DFT results

| Compound | Space group | System | Method | Remark | N(E) within ~0.4 eV of EF [states/eV per atom] |
|---|---|---|---|---|---|
| monoclinic Ta2Nb2AsP3 | C2, no. 5 | phosphorus-site silicon (Si(P)) (next to 4 Nb and 2 Ta), Si doping level: 8.33% | DFT (r2SCAN) | - | 0.223 |
| trigonal Ga4N3P | P3m1, no. 156 | - | DFT (PBEsol) | - | 0.058 |
| cubic dititanium carbide | - | carbon-site boron (B(C)), B doping level: 12.5% | DFT (LDA) | - | 0.544 |
| rocksalt indium phosphide | Fm-3m, no. 225 | indium-site cadmium (Cd(In)), substitution level 1/16 | DFT (PBEsol) | doubtful | 0.502 |